Relaxed structures from a DFT study of the etch step (*N)(*O)2Si(NH2) + HF(g) + NH3(g) → (*O)2SiF(NH2) + *NH + NH3(g) (HF breaking the Si-N back bond, with NH3 as the proton's relay) on amorphous Si2N2O with 1.7 NH2, 3.4 OH and 3.4 NH per nm²

They can include metastable forms, forms that only their symmetry keeps from distorting, and reference structures, such as a clean host or a free molecule. Many lattices were held, and may come from another functional. Learned potentials proposed many of the starting structures, and made any amorphous part.

A slab (1 F, 28 H, 39 N, 18 O and 35 Si atoms), relaxed in r2SCAN+rVV10 with the first 43 atoms held:
121
Lattice="10.922 0 0 0.0679 10.7905 0 0 0 27.5" pbc="T T F"
H 0.708 9.594 6
H 10.115 7.177 6.79
N 0.896 10.101 6.853
H 7.609 5.787 6.981
H 4.85 7.588 7.139
H 3.106 3.447 7.18
H 0.412 4.178 7.151
H 6.426 8.573 7.28
H 3.903 5.499 7.486
H 7.761 3.693 7.649
O 9.733 1.228 7.785
H 4.053 0.94 7.923
N 7.094 8.241 7.956
Si 10.594 10.637 7.956
N 2.712 3.195 8.079
Si 4.576 6.609 8.206
Si 7.427 6.565 8.23
Si 10.137 7.73 8.165
N 9.49 9.339 8.226
N 7.232 0.273 8.261
Si 1.631 9.395 8.302
H 3.095 9.39 8.338
N 7.762 3.069 8.437
Si 1.142 3.917 8.402
H 6.286 0.528 8.525
Si 8.35 1.501 8.583
N 0.922 7.84 8.628
Si 3.59 1.934 8.909
Si 7.85 9.495 8.861
N 6.018 6.035 9.082
N 8.939 6.819 9.06
N 0.775 10.541 9.269
N 3.588 7.161 9.469
O 0.424 2.97 9.571
N 1.164 5.246 9.554
Si 1.85 6.815 9.665
O 4.874 2.335 9.835
O 2.588 1.441 10.069
Si 8.107 3.356 10.133
N 8.503 1.684 10.305
N 9.365 4.446 10.44
Si 9.002 6.091 10.548
Si 0.161 4.258 10.594
Si 1.46 0.437 10.607
N 7.657 9.652 10.61
Si 6.162 5.466 10.73
N 6.686 3.828 10.956
Si 7.763 0.534 11.249
Si 3.833 7.177 11.19
Si 5.569 2.561 11.289
O 10.335 6.609 11.29
N 2.101 7.255 11.348
O 2.453 10.031 11.267
N 7.524 6.312 11.391
O 4.795 5.889 11.5
N 0.436 1.038 11.886
N 6.259 1.096 11.947
O 4.382 8.374 12.148
Si 1.811 8.78 12.069
N 0.138 9.108 12.08
O 4.604 3.346 12.315
N 0.426 4.015 12.32
Si 7.956 9.211 12.322
N 8.798 10.729 12.531
Si 10.426 7.639 12.551
Si 10.463 10.614 12.674
Si 0.839 2.412 12.868
Si 8.001 6.419 13.032
N 8.829 7.919 12.983
Si 5.912 0.185 13.444
N 2.45 2.22 13.351
N 6.628 9.338 13.413
Si 3.677 3.363 13.611
Si 10.747 5.067 13.701
N 0.369 6.732 13.694
N 2.305 8.68 13.724
Si 3.982 8.985 13.67
N 8.986 5.153 13.752
N 4.3 10.693 13.752
O 3.173 4.818 14.099
O 10.885 2.152 14.253
N 6.883 6.464 14.3
O 10.705 10.475 14.312
Si 3.246 1.123 14.463
O 6.601 1.055 14.65
Si 6.437 8.11 14.716
Si 1.371 7.667 14.771
N 4.35 2.436 14.924
O 6.725 3.765 14.855
Si 7.718 5.049 14.972
N 4.773 8.206 14.951
Si 0.316 0.89 15.229
N 0.596 4.57 15.154
Si 6.011 2.389 15.379
H 4.243 7.47 15.412
H 10.866 9.174 15.419
N 1.985 0.693 15.538
H 0.324 3.671 15.524
Si 2.235 5.007 15.453
N 2.336 6.671 15.783
O 0.454 8.473 15.863
H 8.215 8.325 16.037
O 7.276 8.536 16.059
H 2.231 0.029 16.267
H 3.45 3.429 16.307
N 8.36 5.092 16.545
H 9.507 0.887 16.606
O 10.465 0.981 16.653
O 2.824 4.096 16.671
H 9.248 5.561 16.669
H 2.23 6.929 16.758
F 4.317 0.144 17.006
N 6.287 2.34 17.07
H 7.753 5.251 17.337
H 7.152 2.774 17.37
H 6.189 1.418 17.479
H 3.934 0.844 17.653
H 2.674 2.41 18.191
N 3.494 1.918 18.537
H 4.265 2.583 18.508
H 3.332 1.646 19.499

A slab (1 F, 28 H, 39 N, 18 O and 35 Si atoms), relaxed in r2SCAN+rVV10 with the first 43 atoms held:
121
Lattice="10.922 0 0 0.0679 10.7905 0 0 0 27.5" pbc="T T F"
H 0.708 9.594 6
H 10.115 7.177 6.79
N 0.896 10.101 6.853
H 7.609 5.787 6.981
H 4.85 7.588 7.139
H 3.106 3.447 7.18
H 0.412 4.178 7.151
H 6.426 8.573 7.28
H 3.903 5.499 7.486
H 7.761 3.693 7.649
O 9.733 1.228 7.785
H 4.053 0.94 7.923
N 7.094 8.241 7.956
Si 10.594 10.637 7.956
N 2.712 3.195 8.079
Si 4.576 6.609 8.206
Si 7.427 6.565 8.23
Si 10.137 7.73 8.165
N 9.49 9.339 8.226
N 7.232 0.273 8.261
Si 1.631 9.395 8.302
H 3.095 9.39 8.338
N 7.762 3.069 8.437
Si 1.142 3.917 8.402
H 6.286 0.528 8.525
Si 8.35 1.501 8.583
N 0.922 7.84 8.628
Si 3.59 1.934 8.909
Si 7.85 9.495 8.861
N 6.018 6.035 9.082
N 8.939 6.819 9.06
N 0.775 10.541 9.269
N 3.588 7.161 9.469
O 0.424 2.97 9.571
N 1.164 5.246 9.554
Si 1.85 6.815 9.665
O 4.874 2.335 9.835
O 2.588 1.441 10.069
Si 8.107 3.356 10.133
N 8.503 1.684 10.305
N 9.365 4.446 10.44
Si 9.002 6.091 10.548
Si 0.161 4.258 10.594
Si 1.465 0.436 10.607
N 7.653 9.653 10.607
Si 6.158 5.463 10.73
N 6.679 3.825 10.963
Si 7.76 0.536 11.245
Si 3.832 7.177 11.193
O 2.457 10.019 11.241
Si 5.557 2.555 11.29
O 10.334 6.604 11.294
N 2.1 7.251 11.349
N 7.522 6.31 11.389
O 4.792 5.885 11.502
N 0.452 1.042 11.887
N 6.258 1.096 11.938
O 4.381 8.379 12.145
Si 1.81 8.783 12.057
N 0.137 9.109 12.062
O 4.557 3.289 12.316
N 0.448 4.01 12.321
Si 7.957 9.221 12.318
Si 10.427 7.645 12.547
N 8.8 10.735 12.52
Si 10.467 10.619 12.654
Si 0.863 2.399 12.903
Si 8.003 6.428 13.026
N 8.828 7.928 12.977
Si 5.878 0.193 13.423
N 6.626 9.353 13.406
N 2.419 2.171 13.522
Si 3.637 3.314 13.622
Si 10.76 5.068 13.689
N 8.997 5.166 13.747
N 0.37 6.74 13.694
N 2.3 8.699 13.714
Si 3.975 9.024 13.656
N 4.274 10.727 13.729
O 3.159 4.81 14.059
O 10.776 2.178 14.216
N 6.89 6.482 14.304
O 10.693 10.474 14.292
O 6.596 1.071 14.629
Si 6.425 8.13 14.7
Si 3.309 1.06 14.781
Si 1.375 7.683 14.758
O 6.786 3.785 14.873
N 4.763 8.223 14.937
N 4.375 2.525 14.987
Si 7.75 5.093 14.98
Si 0.185 0.934 15.216
N 0.595 4.575 15.162
Si 6.044 2.418 15.344
Si 2.24 5.02 15.413
H 4.232 7.469 15.369
H 10.897 9.202 15.411
H 0.366 3.641 15.471
N 1.819 0.775 15.663
N 2.342 6.679 15.762
O 0.468 8.491 15.86
H 8.209 8.407 16.003
H 3.547 3.505 16.135
O 7.259 8.559 16.056
F 4.108 0.375 16.248
H 1.927 0.079 16.395
H 9.264 0.855 16.404
O 10.203 0.995 16.572
O 2.903 4.116 16.616
N 8.365 5.185 16.574
H 9.335 5.472 16.645
H 2.221 6.918 16.74
N 6.38 2.283 17.061
H 6.622 1.329 17.315
H 7.146 2.893 17.34
H 7.814 5.671 17.27
H 3.695 1.265 17.532
H 3.203 2.842 17.914
H 4.839 2.349 17.966
N 3.834 2.073 18.191
H 3.71 1.807 19.16

A slab (1 F, 28 H, 39 N, 18 O and 35 Si atoms), relaxed in r2SCAN+rVV10 with the first 43 atoms held:
121
Lattice="10.922 0 0 0.0679 10.7905 0 0 0 27.5" pbc="T T F"
H 0.708 9.594 6
H 10.115 7.177 6.79
N 0.896 10.101 6.853
H 7.609 5.787 6.981
H 4.85 7.588 7.139
H 3.106 3.447 7.18
H 0.412 4.178 7.151
H 6.426 8.573 7.28
H 3.903 5.499 7.486
H 7.761 3.693 7.649
O 9.733 1.228 7.785
H 4.053 0.94 7.923
N 7.094 8.241 7.956
Si 10.594 10.637 7.956
N 2.712 3.195 8.079
Si 4.576 6.609 8.206
Si 7.427 6.565 8.23
Si 10.137 7.73 8.165
N 9.49 9.339 8.226
N 7.232 0.273 8.261
Si 1.631 9.395 8.302
H 3.095 9.39 8.338
N 7.762 3.069 8.437
Si 1.142 3.917 8.402
H 6.286 0.528 8.525
Si 8.35 1.501 8.583
N 0.922 7.84 8.628
Si 3.59 1.934 8.909
Si 7.85 9.495 8.861
N 6.018 6.035 9.082
N 8.939 6.819 9.06
N 0.775 10.541 9.269
N 3.588 7.161 9.469
O 0.424 2.97 9.571
N 1.164 5.246 9.554
Si 1.85 6.815 9.665
O 4.874 2.335 9.835
O 2.588 1.441 10.069
Si 8.107 3.356 10.133
N 8.503 1.684 10.305
N 9.365 4.446 10.44
Si 9.002 6.091 10.548
Si 0.161 4.258 10.594
Si 1.469 0.431 10.607
N 7.661 9.661 10.612
Si 6.156 5.461 10.727
N 6.677 3.824 10.967
Si 3.832 7.174 11.193
Si 7.762 0.544 11.258
Si 5.541 2.563 11.302
O 10.332 6.607 11.296
O 2.459 10.017 11.257
N 7.517 6.321 11.375
N 2.101 7.248 11.35
O 4.792 5.884 11.502
N 0.459 1.044 11.883
N 6.25 1.098 11.949
Si 1.818 8.775 12.072
N 0.146 9.11 12.077
O 4.375 8.369 12.158
O 4.531 3.306 12.32
N 0.459 4.008 12.31
Si 7.962 9.224 12.318
N 8.81 10.736 12.535
Si 10.43 7.647 12.55
Si 10.482 10.624 12.662
Si 0.878 2.398 12.899
Si 7.996 6.438 13.006
N 8.831 7.93 12.979
Si 5.87 0.173 13.426
N 6.621 9.334 13.396
N 2.421 2.161 13.547
Si 10.738 5.066 13.644
Si 3.658 3.288 13.67
N 8.985 5.165 13.694
N 0.371 6.728 13.686
N 2.306 8.661 13.736
Si 3.977 8.998 13.679
N 4.27 10.699 13.762
O 10.756 2.177 14.187
O 3.147 4.76 14.173
N 6.885 6.472 14.285
O 10.767 10.481 14.298
O 6.644 1.009 14.626
Si 6.433 8.117 14.696
Si 3.338 1.057 14.827
O 6.801 3.755 14.751
Si 1.38 7.638 14.772
Si 7.742 5.069 14.923
N 4.439 2.463 14.96
N 4.772 8.199 14.958
N 0.502 4.562 15.132
Si 0.186 0.968 15.219
Si 6.1 2.389 15.285
H 0.2 3.652 15.447
H 4.259 7.435 15.39
H 10.953 9.203 15.411
Si 2.141 4.954 15.457
N 1.813 0.922 15.752
N 2.301 6.609 15.82
O 0.476 8.463 15.864
H 8.243 8.427 15.952
O 7.289 8.535 16.041
F 4.08 0.364 16.29
H 9.222 0.876 16.325
H 1.913 0.29 16.544
O 10.15 1.03 16.54
N 8.33 5.127 16.534
H 2.172 3.086 16.554
H 9.319 5.351 16.599
O 2.503 3.985 16.754
H 2.075 6.853 16.779
N 6.587 2.307 16.976
H 6.908 1.376 17.229
H 7.325 2.98 17.184
H 7.818 5.716 17.181
H 3.915 1.433 17.576
H 3.633 3.079 17.809
H 5.219 2.41 17.855
N 4.177 2.267 18.147
H 4.045 2.109 19.139

A slab (1 F, 28 H, 39 N, 18 O and 35 Si atoms), relaxed in r2SCAN+rVV10 with the first 43 atoms held:
121
Lattice="10.922 0 0 0.0679 10.7905 0 0 0 27.5" pbc="T T F"
H 0.708 9.594 6
H 10.115 7.177 6.79
N 0.896 10.101 6.853
H 7.609 5.787 6.981
H 4.85 7.588 7.139
H 3.106 3.447 7.18
H 0.412 4.178 7.151
H 6.426 8.573 7.28
H 3.903 5.499 7.486
H 7.761 3.693 7.649
O 9.733 1.228 7.785
H 4.053 0.94 7.923
N 7.094 8.241 7.956
Si 10.594 10.637 7.956
N 2.712 3.195 8.079
Si 4.576 6.609 8.206
Si 7.427 6.565 8.23
Si 10.137 7.73 8.165
N 9.49 9.339 8.226
N 7.232 0.273 8.261
Si 1.631 9.395 8.302
H 3.095 9.39 8.338
N 7.762 3.069 8.437
Si 1.142 3.917 8.402
H 6.286 0.528 8.525
Si 8.35 1.501 8.583
N 0.922 7.84 8.628
Si 3.59 1.934 8.909
Si 7.85 9.495 8.861
N 6.018 6.035 9.082
N 8.939 6.819 9.06
N 0.775 10.541 9.269
N 3.588 7.161 9.469
O 0.424 2.97 9.571
N 1.164 5.246 9.554
Si 1.85 6.815 9.665
O 4.874 2.335 9.835
O 2.588 1.441 10.069
Si 8.107 3.356 10.133
N 8.503 1.684 10.305
N 9.365 4.446 10.44
Si 9.002 6.091 10.548
Si 0.161 4.258 10.594
Si 1.467 0.432 10.609
N 7.656 9.641 10.601
Si 6.158 5.461 10.73
N 6.677 3.821 10.965
Si 7.761 0.524 11.228
Si 3.831 7.172 11.191
O 2.461 10.011 11.232
Si 5.565 2.543 11.288
O 10.335 6.607 11.291
N 2.1 7.25 11.349
N 7.521 6.306 11.391
O 4.784 5.87 11.5
N 0.475 1.036 11.91
N 6.25 1.069 11.898
O 4.385 8.373 12.139
Si 1.812 8.782 12.059
N 0.141 9.113 12.079
N 0.466 4.006 12.321
Si 7.959 9.216 12.313
O 4.6 3.248 12.378
Si 10.429 7.644 12.549
N 8.799 10.733 12.505
Si 10.462 10.621 12.667
Si 0.879 2.399 12.922
Si 8.005 6.424 13.029
N 8.83 7.925 12.973
Si 5.87 0.184 13.387
N 6.623 9.349 13.394
N 2.435 2.18 13.579
Si 3.638 3.329 13.644
Si 10.772 5.07 13.687
N 9.01 5.17 13.742
N 0.381 6.739 13.687
N 2.306 8.703 13.712
Si 3.982 9.02 13.651
N 4.27 10.733 13.713
O 3.192 4.805 14.139
O 10.777 2.179 14.217
N 6.907 6.481 14.318
O 10.628 10.48 14.316
O 6.584 1.106 14.545
Si 6.433 8.131 14.705
Si 3.301 0.996 14.831
Si 1.379 7.685 14.756
N 4.768 8.221 14.928
O 6.836 3.798 14.979
Si 7.8 5.113 15.013
N 4.419 2.554 15.052
Si 0.154 0.936 15.224
N 0.598 4.576 15.157
Si 6.158 2.39 15.407
H 4.233 7.479 15.374
H 10.877 9.194 15.39
H 0.322 3.668 15.501
Si 2.23 5.022 15.476
N 1.785 0.72 15.65
N 2.344 6.693 15.767
O 0.455 8.49 15.843
H 3.982 3.037 15.865
H 8.204 8.466 16.021
O 7.249 8.587 16.053
F 4.086 0.409 16.223
H 1.9 0.057 16.411
H 9.267 1.167 16.547
O 10.228 1.089 16.61
N 8.496 5.238 16.555
H 9.387 5.714 16.618
O 2.837 4.162 16.711
H 2.24 6.956 16.741
N 6.551 2.098 17.026
H 2.256 3.585 17.321
H 7.928 5.427 17.368
H 6.155 1.284 17.475
H 6.724 2.852 17.67
H 0.634 2.142 17.951
H 2.173 1.705 18.241
N 1.529 2.489 18.293
H 1.421 2.737 19.27

A slab (1 F, 28 H, 39 N, 18 O and 35 Si atoms), relaxed in r2SCAN+rVV10 with the first 43 atoms held:
121
Lattice="10.922 0 0 0.0679 10.7905 0 0 0 27.5" pbc="T T F"
H 0.708 9.594 6
H 10.115 7.177 6.79
N 0.896 10.101 6.853
H 7.609 5.787 6.981
H 4.85 7.588 7.139
H 3.106 3.447 7.18
H 0.412 4.178 7.151
H 6.426 8.573 7.28
H 3.903 5.499 7.486
H 7.761 3.693 7.649
O 9.733 1.228 7.785
H 4.053 0.94 7.923
N 7.094 8.241 7.956
Si 10.594 10.637 7.956
N 2.712 3.195 8.079
Si 4.576 6.609 8.206
Si 7.427 6.565 8.23
Si 10.137 7.73 8.165
N 9.49 9.339 8.226
N 7.232 0.273 8.261
Si 1.631 9.395 8.302
H 3.095 9.39 8.338
N 7.762 3.069 8.437
Si 1.142 3.917 8.402
H 6.286 0.528 8.525
Si 8.35 1.501 8.583
N 0.922 7.84 8.628
Si 3.59 1.934 8.909
Si 7.85 9.495 8.861
N 6.018 6.035 9.082
N 8.939 6.819 9.06
N 0.775 10.541 9.269
N 3.588 7.161 9.469
O 0.424 2.97 9.571
N 1.164 5.246 9.554
Si 1.85 6.815 9.665
O 4.874 2.335 9.835
O 2.588 1.441 10.069
Si 8.107 3.356 10.133
N 8.503 1.684 10.305
N 9.365 4.446 10.44
Si 9.002 6.091 10.548
Si 0.161 4.258 10.594
Si 1.467 0.433 10.608
N 7.65 9.644 10.604
Si 6.155 5.46 10.727
N 6.677 3.82 10.964
Si 7.76 0.525 11.229
Si 3.833 7.177 11.191
O 2.46 10.011 11.23
Si 5.565 2.544 11.289
O 10.336 6.6 11.296
N 2.102 7.249 11.35
N 7.517 6.304 11.381
O 4.784 5.874 11.5
N 0.476 1.037 11.91
N 6.253 1.076 11.907
O 4.389 8.383 12.131
Si 1.807 8.782 12.055
N 0.135 9.111 12.061
N 0.462 4.005 12.326
Si 7.956 9.223 12.322
O 4.599 3.255 12.374
Si 10.421 7.647 12.547
N 8.799 10.738 12.505
Si 10.463 10.617 12.661
Si 0.877 2.397 12.927
Si 7.994 6.424 13.017
N 8.82 7.922 12.961
Si 5.877 0.195 13.4
N 6.629 9.362 13.417
N 2.436 2.187 13.584
Si 3.637 3.338 13.64
Si 3.982 9.029 13.643
Si 10.768 5.08 13.685
N 9.003 5.177 13.738
N 0.372 6.752 13.694
N 2.304 8.71 13.707
N 4.274 10.743 13.713
O 3.184 4.813 14.132
O 10.788 2.165 14.232
N 6.88 6.465 14.291
O 10.638 10.459 14.302
O 6.589 1.123 14.56
Si 6.436 8.124 14.707
Si 3.303 1.004 14.825
Si 1.378 7.698 14.758
N 4.767 8.227 14.915
N 4.424 2.574 15.049
Si 7.798 5.141 15.014
O 6.882 3.796 15.089
Si 0.162 0.901 15.219
N 0.588 4.581 15.161
Si 6.151 2.39 15.441
H 0.354 3.64 15.447
H 4.227 7.498 15.376
Si 2.225 5.031 15.47
H 10.781 9.111 15.475
N 1.794 0.703 15.642
N 2.347 6.699 15.762
H 3.976 3.054 15.858
O 0.479 8.483 15.88
O 7.327 8.525 16.019
F 4.097 0.426 16.22
H 1.913 0.023 16.388
H 7.824 7.786 16.395
N 8.458 5.507 16.545
H 9.275 0.988 16.552
O 10.238 1.037 16.609
H 9.458 5.672 16.566
O 2.829 4.165 16.704
H 2.234 6.958 16.736
N 6.481 2.052 17.07
H 2.248 3.577 17.302
H 6.063 1.205 17.436
H 8.169 4.988 17.36
H 6.471 2.788 17.758
H 0.649 2.085 17.93
H 2.2 1.681 18.184
N 1.54 2.449 18.264
H 1.443 2.674 19.248

A slab (1 F, 28 H, 39 N, 18 O and 35 Si atoms), relaxed in r2SCAN+rVV10 with the first 43 atoms held:
121
Lattice="10.922 0 0 0.0679 10.7905 0 0 0 27.5" pbc="T T F"
H 0.708 9.594 6
H 10.115 7.177 6.79
N 0.896 10.101 6.853
H 7.609 5.787 6.981
H 4.85 7.588 7.139
H 3.106 3.447 7.18
H 0.412 4.178 7.151
H 6.426 8.573 7.28
H 3.903 5.499 7.486
H 7.761 3.693 7.649
O 9.733 1.228 7.785
H 4.053 0.94 7.923
N 7.094 8.241 7.956
Si 10.594 10.637 7.956
N 2.712 3.195 8.079
Si 4.576 6.609 8.206
Si 7.427 6.565 8.23
Si 10.137 7.73 8.165
N 9.49 9.339 8.226
N 7.232 0.273 8.261
Si 1.631 9.395 8.302
H 3.095 9.39 8.338
N 7.762 3.069 8.437
Si 1.142 3.917 8.402
H 6.286 0.528 8.525
Si 8.35 1.501 8.583
N 0.922 7.84 8.628
Si 3.59 1.934 8.909
Si 7.85 9.495 8.861
N 6.018 6.035 9.082
N 8.939 6.819 9.06
N 0.775 10.541 9.269
N 3.588 7.161 9.469
O 0.424 2.97 9.571
N 1.164 5.246 9.554
Si 1.85 6.815 9.665
O 4.874 2.335 9.835
O 2.588 1.441 10.069
Si 8.107 3.356 10.133
N 8.503 1.684 10.305
N 9.365 4.446 10.44
Si 9.002 6.091 10.548
Si 0.161 4.258 10.594
Si 1.457 0.44 10.604
N 7.644 9.659 10.614
Si 6.16 5.462 10.727
N 6.686 3.827 10.951
Si 3.836 7.176 11.186
Si 7.765 0.538 11.258
Si 5.569 2.565 11.296
O 10.335 6.604 11.295
N 2.105 7.254 11.347
O 2.45 10.034 11.264
N 7.521 6.303 11.388
O 4.792 5.884 11.496
N 0.416 1.038 11.866
N 6.281 1.122 11.99
O 4.407 8.376 12.125
Si 1.803 8.781 12.06
N 0.132 9.104 12.067
O 4.614 3.363 12.316
N 0.422 4.025 12.32
Si 7.95 9.214 12.332
N 8.797 10.727 12.535
Si 10.416 7.642 12.553
Si 10.462 10.61 12.67
Si 0.832 2.413 12.838
Si 7.99 6.406 13.03
N 8.815 7.909 12.973
N 2.455 2.218 13.257
N 6.637 9.347 13.442
Si 5.942 0.208 13.488
Si 3.661 3.38 13.591
Si 4.004 8.991 13.638
Si 10.758 5.08 13.706
N 0.367 6.75 13.702
N 2.323 8.691 13.704
N 4.326 10.699 13.734
N 8.994 5.162 13.765
O 3.151 4.815 14.12
O 10.922 2.155 14.244
N 6.864 6.441 14.296
O 10.722 10.47 14.295
Si 3.234 1.123 14.372
O 6.644 1.003 14.734
Si 6.444 8.101 14.724
Si 1.387 7.686 14.761
N 4.34 2.421 14.874
N 4.772 8.223 14.942
Si 7.781 5.121 15.039
O 6.866 3.772 15.148
Si 0.339 0.878 15.213
N 0.585 4.581 15.174
H 4.233 7.479 15.384
N 2.024 0.635 15.472
H 0.339 3.647 15.474
Si 2.232 5.016 15.491
H 10.799 9.118 15.504
Si 6.633 2.263 15.741
H 4.037 2.823 15.765
N 2.354 6.691 15.766
O 0.515 8.497 15.887
H 2.28 10.604 16.039
O 7.318 8.476 16.052
H 7.909 7.766 16.341
H 9.564 1.365 16.548
N 8.478 5.517 16.545
O 10.535 1.035 16.633
H 9.484 5.618 16.604
N 8.105 1.998 16.702
O 2.843 4.172 16.714
H 2.236 6.947 16.741
F 5.625 2.203 17.003
H 8.365 2.865 17.167
H 2.325 3.535 17.32
H 8.051 5.311 17.434
H 7.873 1.347 17.452
H 0.922 1.891 17.898
N 1.713 2.394 18.305
H 2.472 1.727 18.399
H 1.458 2.693 19.24

A slab (1 F, 28 H, 39 N, 18 O and 35 Si atoms), relaxed in r2SCAN+rVV10 with the first 43 atoms held:
121
Lattice="10.922 0 0 0.0679 10.7905 0 0 0 27.5" pbc="T T F"
H 0.708 9.594 6
H 10.115 7.177 6.79
N 0.896 10.101 6.853
H 7.609 5.787 6.981
H 4.85 7.588 7.139
H 3.106 3.447 7.18
H 0.412 4.178 7.151
H 6.426 8.573 7.28
H 3.903 5.499 7.486
H 7.761 3.693 7.649
O 9.733 1.228 7.785
H 4.053 0.94 7.923
N 7.094 8.241 7.956
Si 10.594 10.637 7.956
N 2.712 3.195 8.079
Si 4.576 6.609 8.206
Si 7.427 6.565 8.23
Si 10.137 7.73 8.165
N 9.49 9.339 8.226
N 7.232 0.273 8.261
Si 1.631 9.395 8.302
H 3.095 9.39 8.338
N 7.762 3.069 8.437
Si 1.142 3.917 8.402
H 6.286 0.528 8.525
Si 8.35 1.501 8.583
N 0.922 7.84 8.628
Si 3.59 1.934 8.909
Si 7.85 9.495 8.861
N 6.018 6.035 9.082
N 8.939 6.819 9.06
N 0.775 10.541 9.269
N 3.588 7.161 9.469
O 0.424 2.97 9.571
N 1.164 5.246 9.554
Si 1.85 6.815 9.665
O 4.874 2.335 9.835
O 2.588 1.441 10.069
Si 8.107 3.356 10.133
N 8.503 1.684 10.305
N 9.365 4.446 10.44
Si 9.002 6.091 10.548
Si 0.161 4.258 10.594
Si 1.458 0.439 10.607
N 7.652 9.66 10.612
Si 6.164 5.468 10.73
N 6.688 3.83 10.953
Si 3.832 7.177 11.189
Si 7.765 0.539 11.257
Si 5.57 2.567 11.286
O 10.337 6.606 11.292
N 2.1 7.253 11.348
O 2.449 10.032 11.267
N 7.524 6.311 11.39
O 4.798 5.895 11.5
N 0.433 1.039 11.888
N 6.267 1.113 11.971
O 4.382 8.377 12.141
Si 1.801 8.779 12.064
N 0.131 9.108 12.064
O 4.589 3.369 12.279
N 0.415 4.019 12.324
Si 7.954 9.212 12.321
N 8.796 10.73 12.538
Si 10.421 7.642 12.551
Si 10.462 10.61 12.675
Si 0.832 2.418 12.867
Si 8.005 6.417 13.033
N 8.823 7.919 12.972
N 2.449 2.238 13.33
N 6.624 9.334 13.411
Si 5.914 0.18 13.45
Si 3.683 3.378 13.587
Si 10.736 5.079 13.711
N 0.359 6.746 13.706
N 2.297 8.682 13.717
Si 3.971 8.987 13.657
N 4.299 10.693 13.738
N 8.979 5.16 13.759
O 3.191 4.831 14.089
O 10.903 2.134 14.267
N 6.869 6.463 14.291
O 10.716 10.456 14.307
Si 3.255 1.139 14.418
O 6.582 0.984 14.719
Si 6.427 8.099 14.701
O 6.837 3.684 14.815
Si 1.369 7.675 14.778
N 4.38 2.438 14.869
N 4.761 8.219 14.945
Si 7.687 5.064 14.985
N 0.614 4.561 15.142
Si 0.35 0.854 15.216
Si 6.033 2.376 15.381
Si 2.247 5.011 15.439
H 4.23 7.486 15.414
N 2.024 0.677 15.511
H 0.37 3.638 15.47
H 10.756 9.059 15.535
N 2.349 6.672 15.778
O 0.504 8.473 15.913
O 7.346 8.452 16.015
H 2.288 0.021 16.242
H 3.476 3.43 16.322
H 7.144 9.302 16.421
N 8.055 5.279 16.623
H 9.582 0.94 16.678
O 10.546 0.966 16.672
O 2.834 4.092 16.659
H 2.203 6.91 16.754
H 8.418 6.187 16.889
N 6.304 2.318 17.058
H 8.517 4.54 17.134
H 6.371 3.208 17.535
H 5.709 1.679 17.579
F 4.017 0.527 17.73
H 2.161 2.773 18.04
H 3.21 1.072 18.083
H 1.193 1.458 18.185
N 2.072 1.865 18.499
H 2.013 2.013 19.5

A slab (1 F, 28 H, 39 N, 18 O and 35 Si atoms), relaxed in r2SCAN+rVV10 with the first 43 atoms held:
121
Lattice="10.922 0 0 0.0679 10.7905 0 0 0 27.5" pbc="T T F"
H 0.708 9.594 6
H 10.115 7.177 6.79
N 0.896 10.101 6.853
H 7.609 5.787 6.981
H 4.85 7.588 7.139
H 3.106 3.447 7.18
H 0.412 4.178 7.151
H 6.426 8.573 7.28
H 3.903 5.499 7.486
H 7.761 3.693 7.649
O 9.733 1.228 7.785
H 4.053 0.94 7.923
N 7.094 8.241 7.956
Si 10.594 10.637 7.956
N 2.712 3.195 8.079
Si 4.576 6.609 8.206
Si 7.427 6.565 8.23
Si 10.137 7.73 8.165
N 9.49 9.339 8.226
N 7.232 0.273 8.261
Si 1.631 9.395 8.302
H 3.095 9.39 8.338
N 7.762 3.069 8.437
Si 1.142 3.917 8.402
H 6.286 0.528 8.525
Si 8.35 1.501 8.583
N 0.922 7.84 8.628
Si 3.59 1.934 8.909
Si 7.85 9.495 8.861
N 6.018 6.035 9.082
N 8.939 6.819 9.06
N 0.775 10.541 9.269
N 3.588 7.161 9.469
O 0.424 2.97 9.571
N 1.164 5.246 9.554
Si 1.85 6.815 9.665
O 4.874 2.335 9.835
O 2.588 1.441 10.069
Si 8.107 3.356 10.133
N 8.503 1.684 10.305
N 9.365 4.446 10.44
Si 9.002 6.091 10.548
Si 0.161 4.258 10.594
Si 1.458 0.44 10.607
N 7.651 9.657 10.611
Si 6.165 5.466 10.73
N 6.688 3.829 10.952
Si 3.834 7.171 11.185
Si 7.764 0.536 11.251
Si 5.571 2.565 11.287
O 10.339 6.603 11.291
N 2.103 7.251 11.348
O 2.453 10.034 11.265
N 7.523 6.312 11.391
O 4.794 5.885 11.498
N 0.436 1.041 11.89
N 6.267 1.107 11.962
O 4.395 8.374 12.127
Si 1.803 8.779 12.057
N 0.134 9.107 12.052
O 4.6 3.358 12.298
N 0.411 4.018 12.327
Si 7.953 9.213 12.326
Si 10.423 7.644 12.546
N 8.797 10.731 12.532
Si 10.463 10.608 12.667
Si 0.832 2.42 12.872
Si 8.002 6.427 13.035
N 8.828 7.923 12.969
N 2.451 2.242 13.335
Si 5.927 0.18 13.448
N 6.631 9.336 13.425
Si 3.688 3.376 13.602
Si 3.984 8.977 13.64
Si 10.73 5.082 13.716
N 0.356 6.75 13.706
N 2.306 8.681 13.708
N 4.31 10.685 13.727
N 8.973 5.162 13.76
O 3.193 4.826 14.102
O 10.92 2.133 14.282
N 6.873 6.487 14.296
O 10.714 10.445 14.296
Si 3.254 1.123 14.391
O 6.599 1.012 14.693
Si 6.424 8.116 14.739
O 6.779 3.731 14.769
Si 1.382 7.667 14.769
N 4.372 2.419 14.886
N 4.748 8.217 14.941
Si 7.673 5.082 14.98
N 0.608 4.566 15.144
Si 0.34 0.838 15.217
Si 6.042 2.394 15.354
H 4.217 7.475 15.396
N 2.032 0.593 15.484
H 0.351 3.659 15.503
Si 2.245 5.003 15.454
H 10.759 9.041 15.558
N 2.354 6.669 15.777
O 0.553 8.497 15.914
H 2.236 10.45 15.872
O 7.266 8.466 16.088
H 3.462 3.437 16.365
N 8.044 5.284 16.624
H 9.582 0.771 16.664
O 10.533 0.921 16.661
O 2.808 4.09 16.678
H 6.835 9.134 16.656
H 2.186 6.901 16.751
H 8.19 6.251 16.896
N 6.306 2.371 17.033
H 8.747 4.697 17.052
H 3.096 0.887 17.412
H 6.528 1.492 17.484
H 6.736 3.176 17.467
F 5.926 10.31 17.644
H 4.93 0.01 17.818
N 3.851 0.854 18.099
H 4.291 1.774 18.1
H 3.437 0.691 19.01
